ordered YSc₀.₅Al₀.₅N₂ (R3̄m), R3m ordered phase, 40% dissimilar pairs; PET-OMat-S+D3(BJ) (machine-learned potential); E − E(R3m order, 20% unlike pairs) -6.576 meV atom⁻¹
YSc₂GaN₄ (R3̄m), R3̄m ordered phase, 20% dissimilar pairs; PBEsol (remark: doubtful: it includes the strain energy of another functional's geometry); E − E(R3m order, 20% unlike pairs) 0.404 meV atom⁻¹